Calculated properties

Crystal & Space group & Case & Theory & Work function [eV] \\
\hline
FeNiAs4 & P2/m & (110) surface & r²SCAN & 4.92 \\
Hf2TiC3 & P-3m1 & (10-12) surface & r²SCAN & 4.26 \\
cubic ScB12(331) & - & - & PBEsol & 4.33 \\
orthorhombic SrPtZn(011) & #63 & - & r²SCAN & 2.88 \\
Hf2Ge & I4/mcm & (111) surface & r²SCAN & 3.89 \\
monoclinic NaZnGe(011) & #14 & - & r²SCAN & 2.46 \\
monoclinic Zr5S2(310) & #15 & - & r2SCAN+rVV10 & 3.53 \\
orthorhombic NiPt5(110) & #65 & - & r²SCAN & 5.12 \\